First-principles data

We ran PBEsol ΔSCF on r²SCAN+rVV10 geometries on a surface Co atom (bonded to 9 Co, and to C of the adsorbate; 0.1 Å above the adsorbate-free surface's top heavy atom) beside reacted MgCp2 (split into C5H5Mg (on Co) and C5H5 (on Co)) on bare Co(0001) (coverage 1.19 per nm²) (remark: its lab check passed, but had no case like this; other products may be lower; about the mean of a spin-split line) and found that its core-level Co 2p3/2 binding-energy shift (relative to the substrate's own line) is -0.13 eV.

We ran RPBE ΔSCF on r²SCAN+rVV10 geometries on a surface Co atom (bonded to 7 Si, and to Ti of the adsorbate; 0.6 Å below the adsorbate-free surface's top heavy atom) beside intact adsorbed Ti(NMe2)4 on pristine CoSi₂(111) terminated by a complete Si–Co–Si triple layer (adsorbate coverage of 0.91 per nm²) (remark: its lab check passed, but had no case like this) and found that its core-level Co 2p3/2 binding-energy shift (relative to the substrate's own line) is -0.19 eV.